Relaxed structures from a DFT study of interstitial H in amorphous In2O3 (in cells of 150 atoms)

They can include metastable forms and reference structures, such as a clean host or a free molecule. Learned potentials proposed many of the starting structures, and made any amorphous part.

A periodic cell (1 H, 60 In and 90 O atoms, charge +1), relaxed in r2SCAN:
151
Lattice="12.608 0 0 0 12.608 0 0 0 12.608" pbc="T T T"
O 5.628 8.223 0.057
O 10.98 7.251 0.204
In 7.596 9.237 0.24
O 9.457 0.275 0.463
O 2.362 3.182 0.514
O 4.303 11.209 0.53
In 11.912 5.349 0.57
In 11.067 1.623 0.785
O 4.161 5.387 0.835
O 6.774 0.796 0.926
O 2.916 8.194 1.009
In 10.536 11.186 1.094
In 6.05 6.407 1.155
O 8.243 6.74 1.174
O 12.171 12.527 1.396
In 4.569 3.313 1.514
O 12.084 3.312 1.496
O 9.271 9.567 1.547
In 8.575 4.632 1.639
In 4.601 9.407 1.707
O 1.127 5.732 1.782
O 1.809 10.959 1.805
O 9.439 2.664 1.908
O 6.644 10.067 1.878
In 1.159 8.997 1.979
In 5.376 12.3 2.03
In 10.085 7.672 2.082
O 6.474 4.457 2.165
In 8.335 0.928 2.343
In 1.409 3.564 2.36
In 3.142 6.432 2.39
O 10.967 5.717 2.469
O 4.44 1.566 2.649
O 5.05 7.469 2.787
O 11.987 8.438 2.888
O 9.656 11.892 3.077
In 0.937 12.271 3.081
O 3.229 4.38 3.235
O 4.364 10.877 3.21
In 10.825 3.714 3.282
In 8.152 10.31 3.324
O 1.435 1.68 3.414
O 7.025 12.366 3.511
O 1.938 7.734 3.581
In 0.184 6.349 3.653
O 8.901 4.749 3.75
O 9.367 8.2 4.007
O 0.104 4.147 4.11
In 6.797 4.348 4.329
O 12.259 11.118 4.343
In 3.469 1.55 4.485
O 10.865 1.949 4.467
O 7.727 2.429 4.452
In 5.647 7.956 4.809
O 6.864 9.772 4.827
In 11.356 9.049 4.856
O 2.272 12.17 4.876
In 10.574 12.293 5.021
O 7.079 6.348 5.074
In 9.326 6.365 5.126
In 0.366 2.27 5.223
O 5.136 3.423 5.228
O 11.446 6.866 5.217
In 4.104 11.112 5.215
In 6.859 0.742 5.327
In 3.324 4.652 5.414
O 4.856 0.43 5.622
O 1.495 5.886 5.558
O 3.997 9.104 5.581
O 4.231 6.511 5.657
In 2.379 7.803 5.699
O 9.901 10.342 5.7
In 9.335 2.633 5.77
O 2.414 2.699 5.87
O 8.866 0.44 6.033
O 10.246 4.556 6.149
O 0.618 9.148 6.152
In 0.832 11.366 6.194
O 12.274 0.543 6.263
In 12.347 5.366 6.602
In 7.956 9.914 6.573
O 0.072 3.315 7.019
O 7.355 4.409 7.05
O 6.348 8.422 6.994
In 5.66 3.257 7.3
In 6.78 6.427 7.268
O 8.95 6.673 7.342
O 4.102 11.073 7.409
O 6.641 1.423 7.456
O 3.826 4.301 7.6
In 4.565 9.135 7.827
O 9.459 2.449 7.884
O 12.05 6.986 7.945
O 2.739 8.016 7.939
O 7.088 11.411 7.88
In 5.18 0.034 8.123
In 2.135 3.068 8.143
In 9.285 4.632 8.101
In 8.615 0.435 8.19
In 11.589 1.98 8.222
O 1.251 10.964 8.158
In 0.738 8.878 8.373
O 8.842 9.399 8.355
O 10.735 0.132 8.51
O 1.44 5.137 8.52
In 10.232 7.943 8.489
O 3.393 1.16 8.699
In 3.294 6.098 8.687
O 5.409 6.454 8.864
O 11.121 4.118 9.246
O 0.797 1.82 9.259
O 11.514 9.498 9.301
O 5.489 3.232 9.463
H 4.725 3.831 9.515
In 1.741 12.474 9.465
In 7.581 10.203 9.735
In 12.467 5.795 9.758
O 5.472 9.372 9.771
O 8.464 4.81 10.032
In 10.938 11.446 10.078
O 8.734 12.047 10.066
O 5.464 0.128 10.304
O 10.585 6.9 10.269
O 0.808 7.735 10.283
O 2.825 3.456 10.375
In 5.768 7.386 10.709
In 4.14 1.747 10.768
In 9.955 3.351 10.84
O 3.484 6.675 10.821
O 0.22 11.91 10.842
O 2.813 10.346 10.898
In 6.788 3.786 11.042
O 7.898 8.211 10.981
O 8.196 2.251 11.084
In 4.839 10.91 11.199
In 1.063 2.492 11.354
In 11.654 8.616 11.353
O 2.385 0.701 11.46
O 11.58 2.171 11.472
In 8.94 6.428 11.532
In 2.36 8.387 11.543
O 0.592 4.867 11.555
In 7.718 0.293 11.738
O 6.973 10.853 11.658
O 6.681 5.722 11.802
O 10.469 10.309 11.794
In 2.79 4.931 11.9
O 5.197 2.932 12.157
In 1.555 11.43 12.381
O 9.831 4.683 12.502
O 0.651 9.349 12.552

A periodic cell (1 H, 60 In and 90 O atoms, charge +1), relaxed in HSE06:
151
Lattice="12.608 0 0 0 12.608 0 0 0 12.608" pbc="T T T"
O 5.633 8.214 0.045
O 10.984 7.254 0.203
In 7.593 9.234 0.228
O 9.465 0.279 0.458
O 2.324 3.183 0.519
O 4.325 11.2 0.524
In 11.918 5.358 0.585
In 11.064 1.637 0.811
O 4.145 5.375 0.84
O 6.781 0.748 0.904
O 2.925 8.195 1.022
In 6.042 6.398 1.137
In 10.527 11.19 1.091
O 8.24 6.723 1.163
In 4.552 3.316 1.51
O 12.069 3.323 1.519
O 9.272 9.563 1.528
O 12.108 12.548 1.454
In 8.572 4.634 1.651
In 4.615 9.402 1.701
O 1.126 5.726 1.799
O 1.761 10.971 1.773
O 9.42 2.654 1.926
O 6.651 10.052 1.86
In 1.166 8.995 1.973
In 5.359 12.314 2.028
In 10.091 7.672 2.076
O 6.475 4.463 2.166
In 8.334 0.902 2.306
In 1.395 3.565 2.374
In 3.145 6.43 2.4
O 10.977 5.726 2.473
O 4.416 1.575 2.639
O 5.06 7.463 2.774
O 11.997 8.44 2.88
O 9.628 11.875 3.077
In 0.911 12.268 3.073
O 3.211 4.379 3.233
O 4.38 10.872 3.195
In 10.821 3.726 3.286
In 8.136 10.314 3.298
O 1.414 1.672 3.423
O 7.016 12.404 3.501
O 1.93 7.726 3.575
O 8.907 4.762 3.746
In 0.185 6.349 3.654
O 9.391 8.18 3.999
O 0.094 4.146 4.12
In 6.789 4.371 4.323
O 12.248 11.102 4.327
In 3.432 1.528 4.473
O 10.858 1.97 4.47
O 7.712 2.483 4.533
In 5.644 7.944 4.806
In 11.354 9.042 4.841
O 6.905 9.735 4.81
O 2.264 12.142 4.855
In 10.567 12.278 5.011
O 7.084 6.341 5.098
In 9.33 6.364 5.131
In 0.35 2.269 5.234
O 11.448 6.863 5.211
In 4.102 11.108 5.196
In 6.852 0.771 5.321
O 5.143 3.479 5.251
In 3.315 4.649 5.41
O 4.849 0.429 5.56
O 1.487 5.889 5.572
O 4.197 6.517 5.584
O 3.998 9.107 5.568
In 2.384 7.801 5.685
O 9.92 10.332 5.714
In 9.352 2.632 5.779
O 2.409 2.699 5.861
O 8.866 0.441 6.023
O 12.265 0.515 6.211
O 10.229 4.561 6.173
O 0.618 9.146 6.154
In 0.822 11.356 6.172
In 12.333 5.371 6.59
In 7.968 9.914 6.562
O 0.063 3.32 7.025
O 6.339 8.426 6.969
O 7.328 4.45 7.157
In 5.658 3.276 7.306
In 6.805 6.458 7.293
O 6.606 1.425 7.441
O 8.965 6.669 7.353
O 4.166 11.07 7.38
O 3.819 4.312 7.612
In 4.572 9.131 7.82
O 9.443 2.45 7.881
O 12.043 6.967 7.949
O 2.749 8.018 7.926
O 7.131 11.421 7.865
In 5.181 0.038 8.127
In 9.267 4.629 8.123
O 1.272 10.978 8.134
In 8.643 0.428 8.17
In 2.138 3.084 8.153
In 11.572 2.053 8.277
O 8.812 9.35 8.348
In 0.743 8.89 8.363
In 10.24 7.938 8.499
O 10.761 0.189 8.553
O 1.449 5.132 8.556
O 3.383 1.161 8.693
In 3.288 6.11 8.698
O 5.39 6.514 8.855
O 0.796 1.846 9.265
O 11.104 4.104 9.272
O 11.514 9.501 9.287
In 1.725 12.508 9.433
O 5.481 3.231 9.474
H 4.71 3.813 9.528
In 7.59 10.217 9.71
In 12.471 5.803 9.76
O 5.499 9.38 9.758
O 8.75 12.05 10.049
O 8.478 4.806 10.068
In 10.972 11.45 10.07
O 5.435 0.108 10.288
O 10.594 6.907 10.278
O 0.811 7.754 10.26
O 2.821 3.437 10.402
In 5.79 7.392 10.703
In 4.137 1.733 10.77
O 3.465 6.65 10.83
O 0.261 11.884 10.823
In 9.951 3.359 10.881
O 2.859 10.287 10.921
O 7.906 8.193 10.998
O 8.196 2.261 11.116
In 6.777 3.778 11.05
In 4.864 10.893 11.2
O 2.389 0.688 11.446
In 1.074 2.477 11.369
In 11.667 8.616 11.352
O 11.592 2.192 11.509
In 8.954 6.425 11.546
O 0.584 4.902 11.565
In 2.364 8.351 11.551
O 7 10.848 11.634
In 7.749 0.286 11.728
O 6.653 5.71 11.792
O 10.529 10.331 11.792
In 2.772 4.921 11.906
O 5.191 2.907 12.166
In 1.611 11.386 12.338
O 9.834 4.686 12.528
O 0.675 9.314 12.543

A periodic cell (60 In and 90 O atoms), relaxed in r2SCAN:
150
Lattice="12.608 0 0 0 12.608 0 0 0 12.608" pbc="T T T"
O 5.631 8.221 0.049
O 10.993 7.275 0.224
In 7.589 9.246 0.233
O 9.436 0.278 0.476
O 2.334 3.148 0.522
O 4.252 11.195 0.506
In 11.923 5.366 0.587
In 11.047 1.636 0.793
O 6.747 0.796 0.923
O 4.146 5.384 0.851
O 2.919 8.175 1.015
In 6.042 6.389 1.136
In 10.523 11.197 1.107
O 8.238 6.736 1.179
O 12.123 12.553 1.45
In 4.573 3.292 1.519
O 12.07 3.321 1.506
In 8.555 4.623 1.634
O 9.253 9.57 1.553
In 4.593 9.391 1.693
O 1.138 5.723 1.816
O 6.621 10.105 1.849
O 1.784 10.96 1.798
O 9.429 2.67 1.906
In 1.158 8.988 1.971
In 5.353 12.284 2.015
In 10.08 7.675 2.091
O 6.465 4.456 2.187
In 8.308 0.946 2.346
In 1.403 3.553 2.366
In 3.154 6.417 2.423
O 10.978 5.73 2.488
O 4.435 1.545 2.662
O 5.069 7.473 2.768
O 11.988 8.441 2.892
O 9.633 11.895 3.086
In 0.915 12.263 3.081
O 3.243 4.341 3.235
O 4.349 10.855 3.199
In 10.819 3.721 3.285
In 8.12 10.343 3.306
O 1.429 1.664 3.415
O 6.999 12.369 3.506
O 1.942 7.741 3.583
O 8.901 4.748 3.747
In 0.193 6.342 3.67
O 9.38 8.19 4.022
O 0.103 4.133 4.114
O 12.249 11.099 4.345
O 7.751 2.417 4.4
In 6.793 4.335 4.364
In 3.453 1.519 4.492
O 10.867 1.944 4.459
In 5.664 7.941 4.795
O 6.874 9.761 4.814
In 11.359 9.037 4.864
O 2.264 12.14 4.87
In 10.572 12.282 5.021
O 7.097 6.341 5.08
In 9.346 6.351 5.127
In 0.357 2.263 5.223
O 11.462 6.859 5.235
In 4.1 11.084 5.213
In 6.838 0.776 5.31
O 5.175 3.389 5.302
In 3.348 4.614 5.415
O 1.503 5.868 5.547
O 4.224 6.494 5.532
O 4.842 0.395 5.608
O 4.013 9.083 5.587
In 2.398 7.777 5.698
O 9.921 10.332 5.732
In 9.335 2.62 5.763
O 2.403 2.679 5.861
O 8.869 0.437 6.011
O 10.256 4.541 6.144
O 0.632 9.133 6.156
In 0.827 11.349 6.196
O 12.272 0.527 6.253
In 12.376 5.361 6.629
In 7.97 9.9 6.567
O 0.068 3.301 7.023
O 6.365 8.411 6.969
O 7.372 4.401 7.051
In 6.823 6.425 7.273
O 8.981 6.668 7.342
O 6.669 1.398 7.392
In 5.659 3.276 7.441
O 4.126 11.047 7.414
O 3.792 4.325 7.563
In 4.583 9.104 7.834
O 9.468 2.435 7.879
O 2.761 7.97 7.935
O 7.108 11.391 7.873
O 12.055 6.988 7.958
In 5.192 0.039 8.089
In 2.136 3.061 8.148
In 9.302 4.619 8.098
In 8.611 0.424 8.169
In 11.587 1.967 8.228
O 1.261 10.948 8.157
In 0.76 8.86 8.376
O 8.836 9.376 8.363
O 10.739 0.11 8.502
O 1.418 5.139 8.505
In 10.247 7.946 8.504
O 3.377 1.155 8.614
In 3.315 6.041 8.722
O 5.421 6.497 8.835
O 0.789 1.782 9.246
O 11.127 4.108 9.258
O 11.531 9.504 9.312
In 1.777 12.469 9.444
O 5.557 3.051 9.467
In 7.593 10.224 9.734
In 12.476 5.788 9.779
O 5.501 9.367 9.768
O 8.481 4.83 10.021
In 10.975 11.46 10.093
O 8.74 12.072 10.07
O 5.457 0.106 10.258
O 10.599 6.907 10.288
O 0.824 7.732 10.276
O 2.721 3.433 10.366
In 4.207 1.852 10.627
In 5.786 7.386 10.699
O 3.507 6.638 10.828
In 9.956 3.368 10.861
In 6.731 3.8 10.935
O 2.845 10.284 10.864
O 0.268 11.913 10.861
O 7.916 8.222 10.987
O 8.208 2.304 11.187
In 4.845 10.924 11.175
O 2.474 0.677 11.406
In 1.082 2.411 11.362
In 11.672 8.623 11.361
O 11.589 2.166 11.481
In 8.939 6.427 11.535
In 2.38 8.342 11.546
O 0.6 4.918 11.584
In 7.711 0.327 11.73
O 6.976 10.87 11.658
O 6.693 5.726 11.785
O 10.493 10.325 11.805
In 2.812 4.876 11.899
O 5.153 2.991 12.159
In 1.669 11.406 12.355
O 9.848 4.705 12.518
O 0.686 9.336 12.539

A periodic cell (1 H, 60 In and 90 O atoms, charge -1), relaxed in r2SCAN:
151
Lattice="12.608 0 0 0 12.608 0 0 0 12.608" pbc="T T T"
O 5.559 8.281 0.006
In 7.498 9.317 0.188
O 11.348 7.362 0.407
O 2.316 3.097 0.471
O 4.15 11.277 0.463
O 9.465 0.196 0.571
In 11.991 5.366 0.633
In 11.059 1.575 0.781
O 6.75 0.875 0.934
O 4.133 5.417 0.968
In 6.023 6.422 1.083
O 8.256 6.731 1.084
O 2.85 8.159 1.091
In 10.602 11.06 1.317
O 12.084 3.297 1.491
O 9.067 9.553 1.549
O 12.129 12.548 1.525
In 4.635 3.305 1.589
In 8.589 4.643 1.61
In 4.487 9.451 1.663
O 6.491 10.277 1.746
O 1.786 10.923 1.815
O 9.464 2.699 1.852
O 1.225 5.643 1.91
In 0.987 8.988 1.895
In 5.353 12.292 1.986
In 10.07 7.725 2.059
O 6.51 4.498 2.172
In 1.437 3.466 2.335
In 8.299 0.998 2.395
O 11.029 5.765 2.533
In 3.195 6.452 2.614
O 11.629 9.237 2.603
O 4.451 1.515 2.663
O 5.177 7.614 2.662
O 9.589 11.894 3.14
In 0.933 12.213 3.109
O 3.271 4.112 3.227
In 7.984 10.428 3.237
O 4.294 10.886 3.195
In 10.829 3.684 3.263
O 1.426 1.611 3.444
O 6.951 12.371 3.516
O 1.601 7.82 3.562
O 8.943 4.772 3.743
In 0.219 6.161 3.756
O 9.357 8.122 4.01
O 0.128 4.045 4.088
O 7.784 2.33 4.176
In 6.895 4.304 4.384
In 3.432 1.466 4.474
O 10.846 1.963 4.512
O 12.234 11.217 4.451
O 3.92 6.487 4.728
In 5.654 7.927 4.722
In 11.32 9.13 4.771
O 6.814 9.779 4.761
O 2.288 12.103 4.909
In 10.528 12.324 5.047
In 0.378 2.269 5.244
O 7.002 6.314 5.181
In 9.426 6.346 5.15
O 11.528 7 5.175
In 4.141 11.027 5.218
In 6.817 0.848 5.293
O 5.242 3.446 5.341
In 3.365 4.573 5.379
O 4.842 0.383 5.619
O 1.486 5.845 5.608
In 2.241 7.846 5.628
O 3.984 8.989 5.582
O 9.879 10.358 5.726
In 9.286 2.674 5.775
O 2.445 2.664 5.866
O 8.852 0.513 6.023
O 10.444 4.616 6.141
O 0.561 9.206 6.156
In 0.83 11.388 6.245
O 12.29 0.581 6.332
O 7.794 3.986 6.542
In 7.942 9.931 6.519
In 12.412 5.36 6.768
O 6.367 8.449 6.875
O 0.135 3.273 7.065
In 6.854 6.528 7.342
O 6.665 1.44 7.389
In 5.837 3.421 7.42
O 8.997 6.636 7.355
O 4.183 10.995 7.381
O 3.817 4.462 7.522
O 2.614 7.977 7.833
O 7.15 11.445 7.837
In 4.553 9.03 7.858
In 5.163 0.077 8.02
O 9.61 2.408 7.959
O 12.003 7.034 8.009
In 11.659 1.803 8.147
In 2.17 3.078 8.131
In 9.358 4.593 8.052
In 8.635 0.445 8.175
O 1.272 10.966 8.195
H 6.554 5.098 8.303
O 8.735 9.316 8.341
In 0.704 8.892 8.383
O 1.345 5.147 8.527
O 10.751 12.584 8.485
O 3.347 1.177 8.568
In 10.208 7.976 8.565
O 5.096 7.013 8.715
In 3.179 6.101 8.754
O 0.793 1.794 9.27
O 11.129 4.261 9.286
O 5.573 3.08 9.436
O 11.496 9.535 9.361
In 1.781 12.489 9.473
O 5.521 9.514 9.75
In 7.574 10.305 9.7
In 12.451 5.843 9.864
O 8.468 4.797 9.978
O 8.763 12.12 10.101
O 5.415 0.156 10.182
In 10.983 11.491 10.201
O 2.737 3.475 10.326
O 0.825 7.743 10.286
O 10.545 7.005 10.411
In 4.203 1.889 10.587
In 5.701 7.504 10.659
O 2.866 10.263 10.84
In 9.993 3.408 10.852
In 6.729 3.788 10.945
O 3.472 6.617 10.876
O 0.289 11.963 10.92
O 7.842 8.26 10.955
In 4.827 11.01 11.141
O 8.241 2.348 11.269
In 1.074 2.454 11.344
O 2.513 0.703 11.38
In 11.68 8.662 11.403
O 11.573 2.158 11.473
In 8.803 6.413 11.461
O 0.635 4.905 11.611
In 2.382 8.34 11.582
O 6.954 10.96 11.633
O 6.605 5.781 11.68
In 7.809 0.346 11.812
O 10.518 10.343 11.918
In 2.888 4.84 11.955
O 5.08 3.106 12.152
In 1.761 11.434 12.377
O 9.886 4.798 12.488
O 0.741 9.42 12.466

A periodic cell (1 H, 60 In and 90 O atoms, charge -1), relaxed in HSE06:
151
Lattice="12.608 0 0 0 12.608 0 0 0 12.608" pbc="T T T"
O 5.573 8.266 -0.001
In 7.499 9.321 0.175
O 11.301 7.355 0.4
O 2.273 3.105 0.463
O 4.169 11.265 0.458
O 9.477 0.212 0.575
In 11.98 5.377 0.652
In 11.052 1.596 0.804
O 6.774 0.831 0.936
O 4.121 5.403 0.956
In 6.02 6.408 1.073
O 8.252 6.713 1.093
O 2.857 8.171 1.102
In 10.586 11.074 1.316
O 12.073 3.31 1.516
O 9.061 9.559 1.548
In 4.63 3.309 1.581
In 8.593 4.65 1.634
O 12.078 12.567 1.566
In 4.507 9.441 1.653
O 6.493 10.278 1.723
O 1.754 10.96 1.789
O 9.457 2.703 1.876
O 1.228 5.642 1.93
In 1.003 9.015 1.911
In 5.344 12.293 1.979
In 10.07 7.734 2.062
O 6.516 4.497 2.177
In 1.432 3.47 2.341
In 8.287 1.008 2.404
O 11.037 5.768 2.546
O 4.436 1.513 2.641
In 3.194 6.456 2.602
O 5.184 7.603 2.648
O 11.64 9.24 2.607
O 9.561 11.903 3.14
In 0.902 12.224 3.102
O 3.271 4.088 3.218
In 7.957 10.457 3.212
O 4.314 10.869 3.186
In 10.836 3.688 3.276
O 1.408 1.609 3.445
O 6.937 12.381 3.519
O 1.592 7.824 3.56
O 8.955 4.766 3.764
In 0.227 6.16 3.767
O 9.404 8.082 4.017
O 0.131 4.048 4.095
O 7.768 2.333 4.193
In 3.411 1.458 4.447
In 6.904 4.313 4.392
O 10.841 1.983 4.533
O 12.218 11.233 4.452
O 3.903 6.481 4.696
In 5.651 7.917 4.708
O 6.877 9.717 4.741
In 11.317 9.123 4.766
O 2.272 12.087 4.892
In 10.509 12.32 5.037
O 6.992 6.311 5.179
In 9.467 6.332 5.163
O 11.555 7 5.186
In 4.115 11.026 5.2
In 6.807 0.849 5.296
In 0.384 2.283 5.25
O 5.257 3.501 5.366
In 3.369 4.574 5.373
O 4.827 0.382 5.575
O 1.492 5.854 5.62
In 2.242 7.852 5.618
O 3.987 8.985 5.559
O 9.888 10.352 5.727
O 2.454 2.668 5.84
In 9.28 2.679 5.782
O 8.851 0.522 6.019
O 10.462 4.621 6.168
O 0.566 9.217 6.154
In 0.818 11.392 6.235
O 12.297 0.591 6.325
In 7.953 9.914 6.513
O 7.807 3.979 6.569
In 12.427 5.37 6.782
O 6.356 8.441 6.865
O 0.158 3.28 7.075
In 6.868 6.532 7.323
O 4.227 10.987 7.349
O 6.634 1.433 7.376
In 5.837 3.427 7.427
O 9.002 6.627 7.354
O 3.793 4.466 7.529
O 2.621 7.99 7.822
O 7.187 11.445 7.814
In 4.565 9.028 7.853
In 5.141 0.084 8.009
O 9.631 2.397 7.95
O 11.996 7.039 8.015
In 11.669 1.793 8.122
In 2.166 3.096 8.144
In 9.363 4.587 8.064
In 8.657 0.436 8.164
O 1.282 10.979 8.18
H 6.536 5.121 8.293
O 8.713 9.283 8.343
In 0.702 8.901 8.376
O 10.762 12.589 8.504
O 3.329 1.19 8.556
O 1.345 5.164 8.55
In 10.204 7.97 8.578
In 3.178 6.12 8.75
O 5.093 7.024 8.736
O 0.78 1.798 9.271
O 11.115 4.281 9.311
O 5.575 3.082 9.439
O 11.492 9.531 9.359
In 1.77 12.51 9.454
O 5.538 9.518 9.743
In 7.572 10.323 9.676
In 12.445 5.861 9.869
O 8.467 4.79 9.986
O 8.764 12.123 10.089
O 5.359 0.133 10.151
In 11.004 11.478 10.195
O 0.816 7.768 10.276
O 2.719 3.461 10.351
O 10.536 7.016 10.418
In 4.202 1.89 10.583
In 5.726 7.505 10.657
In 9.999 3.415 10.868
O 3.441 6.603 10.879
O 2.893 10.221 10.87
O 0.311 11.942 10.905
In 6.731 3.775 10.95
O 7.846 8.241 10.976
In 4.839 10.998 11.141
O 8.251 2.344 11.262
In 1.082 2.414 11.349
O 2.512 0.689 11.363
In 11.681 8.659 11.413
O 11.589 2.186 11.513
In 8.806 6.401 11.474
O 0.621 4.979 11.633
In 2.374 8.317 11.59
O 6.971 10.962 11.611
O 6.601 5.766 11.679
In 7.848 0.342 11.82
O 10.554 10.359 11.922
In 2.83 4.852 11.961
O 5.108 3.049 12.164
In 1.782 11.402 12.346
O 9.874 4.789 12.503
O 0.747 9.387 12.479

A periodic cell (1 H, 60 In and 90 O atoms, charge +1), relaxed in r2SCAN:
151
Lattice="12.608 0 0 0 12.608 0 0 0 12.608" pbc="T T T"
O 5.578 8.3 0.01
In 7.495 9.352 0.174
O 11.072 7.307 0.286
O 4.105 11.293 0.438
O 9.529 0.165 0.523
O 2.332 3.109 0.458
In 11.955 5.39 0.63
In 11.128 1.542 0.78
O 6.795 0.832 0.901
O 4.125 5.432 0.919
In 6.026 6.443 1.095
O 8.243 6.704 1.149
O 2.874 8.182 1.076
In 10.637 11.008 1.317
In 4.552 3.302 1.517
O 12.059 3.303 1.493
O 12.161 12.505 1.539
In 8.543 4.603 1.605
O 9.047 9.549 1.561
In 4.504 9.474 1.661
O 6.489 10.348 1.719
O 9.44 2.651 1.875
O 1.207 5.667 1.862
In 1.013 8.985 1.925
O 1.81 10.904 1.869
In 5.353 12.331 1.961
O 6.457 4.461 2.15
In 10.016 7.709 2.083
In 8.375 0.909 2.306
In 1.409 3.479 2.319
O 11.039 5.793 2.539
O 4.452 1.54 2.643
In 3.201 6.467 2.579
O 11.634 9.157 2.607
O 5.202 7.634 2.668
O 9.618 11.845 3.131
In 0.955 12.225 3.134
In 10.804 3.695 3.246
O 3.24 4.166 3.183
In 7.968 10.434 3.22
O 4.322 10.929 3.18
O 1.443 1.629 3.425
O 7.008 12.454 3.501
O 1.62 7.807 3.56
O 8.904 4.778 3.705
In 0.219 6.171 3.726
O 0.092 4.062 4.101
O 9.354 8.132 4.051
In 6.762 4.315 4.282
O 10.88 1.921 4.445
O 12.264 11.173 4.449
In 3.466 1.512 4.474
O 7.787 2.494 4.507
O 3.943 6.508 4.706
In 5.659 7.91 4.737
In 11.328 9.086 4.788
O 6.827 9.774 4.755
O 2.284 12.147 4.932
In 10.557 12.272 5.042
In 9.373 6.335 5.13
In 0.367 2.248 5.221
O 7.014 6.21 5.229
O 11.501 6.917 5.199
In 4.117 11.057 5.197
In 6.877 0.818 5.326
O 5.163 3.413 5.304
In 3.308 4.614 5.316
O 4.881 0.388 5.6
O 1.487 5.871 5.576
In 2.273 7.85 5.619
O 3.986 9.023 5.561
In 9.415 2.604 5.797
O 2.406 2.7 5.831
O 9.935 10.323 5.788
O 8.904 0.454 6.046
O 10.246 4.567 6.155
O 0.588 9.179 6.17
In 0.826 11.394 6.249
O 12.263 0.58 6.349
In 7.962 9.912 6.497
In 12.392 5.398 6.699
O 6.317 8.413 6.848
O 0.067 3.322 7.021
O 6.722 1.447 7.401
In 5.317 3.081 7.429
O 3.751 4.553 7.439
In 6.879 6.515 7.389
O 9.004 6.628 7.373
O 4.102 11.029 7.381
O 7.234 4.421 7.571
In 4.553 9.067 7.821
O 7.137 11.415 7.813
O 9.546 2.461 7.905
O 2.704 7.96 7.854
In 5.223 0.018 7.977
O 12.001 7.025 7.983
In 2.124 3.147 8.072
In 8.638 0.457 8.196
In 11.671 1.892 8.207
In 9.441 4.643 8.171
O 1.264 10.933 8.193
O 3.796 1.689 8.28
O 8.67 9.253 8.323
In 0.713 8.855 8.37
H 6.984 4.174 8.495
O 1.354 5.177 8.502
In 10.216 8.002 8.54
O 10.762 0.111 8.628
In 3.239 6.094 8.774
O 5.316 6.735 8.774
O 0.929 1.702 9.168
O 11.203 4.13 9.313
O 11.491 9.558 9.354
O 5.685 3.359 9.464
In 1.652 12.319 9.594
O 5.455 9.448 9.735
In 7.534 10.253 9.684
In 12.466 5.838 9.834
O 5.354 0.166 10.107
O 8.546 4.827 10.081
O 8.738 12.044 10.072
O 2.736 3.536 10.322
O 10.579 6.955 10.326
O 0.831 7.763 10.263
In 10.936 11.488 10.256
In 4.282 2.003 10.467
In 5.751 7.458 10.687
O 2.787 10.333 10.811
In 10.037 3.382 10.92
O 3.493 6.676 10.854
O 7.876 8.264 10.974
In 6.811 3.796 11.084
In 4.778 11.038 11.105
O 0.227 11.978 11.08
O 2.579 0.699 11.236
O 8.29 2.293 11.228
In 1.154 2.409 11.301
In 11.671 8.641 11.385
O 11.665 2.15 11.474
O 0.622 4.985 11.619
In 8.915 6.462 11.554
In 2.38 8.375 11.566
O 6.891 10.959 11.585
In 7.832 0.307 11.784
O 6.667 5.785 11.757
O 10.486 10.296 11.927
In 2.8 4.921 11.956
O 5.153 3.007 12.153
O 9.887 4.743 12.545
O 0.715 9.376 12.498
In 1.777 11.428 12.459
